DFT results

LDA (VWN)+SOC gives Al3Ru2 (I4/mmm, #139) a density of states within about 0.2 eV of the Fermi level of 0.278 states/eV per atom.
PBE predicts that a (11-20) slab of AlNb (P-6m2, #187) (8.8 Å thick film) (remark: doubtful) has a density of states within about 0.2 eV of the Fermi level of 0.872 states/eV per atom.
LDA (VWN) gives a (101) surface slab of NiRu (roughly 8 Å in thickness, corresponding to a {111} face of the cubic parent) a density of states within about 0.2 eV of the Fermi level of 1.509 states/eV per atom.
vdW-DF-cx predicts that omega-zirconium (P6/mmm, #191) has a density of states within about 0.2 eV of the Fermi level of 0.963 states/eV per atom.
PBE gives a (11-20) slab of C2TaTi (R-3m, #166) (4.7 Å thick film) a density of states within about 0.2 eV of the Fermi level of 0.515 states/eV per atom.
r2SCAN predicts that GePdTi (P-62m, #189) has a density of states within about 0.2 eV of the Fermi level of 0.494 states/eV per atom.
PBE predicts that the (110) surface of ScNbGa2 (P4/mmm) (4.1 Å film) has a density of states within about 0.2 eV of the Fermi level of 0.833 states/eV per atom.
LDA gives Ge2LaNi2 (I4/mmm, #139) a density of states within about 0.2 eV of the Fermi level of 0.781 states/eV per atom.
PBE predicts that AgIn (C2/m) has a density of states within about 0.2 eV of the Fermi level of 0.333 states/eV per atom and a mean Fermi velocity of 11.90 10⁵ m/s.
LDA gives a (010) slab of Nb2SnV (Ama2, #40) (7.3 Å thick film) a density of states within about 0.2 eV of the Fermi level of 1.155 states/eV per atom.
PBE gives a (11-20) film of Ca2N (about 9 Å thick, with Mg for the outermost Ca) (remark: doubtful: the cell isn't fully relaxed) a density of states within about 0.2 eV of the Fermi level of 0.376 states/eV per atom.
LDA predicts that a 2D form of SSe3SnZr (Cm, #8) (1 ML) has a density of states within about 0.2 eV of the Fermi level of 0.192 states/eV per atom.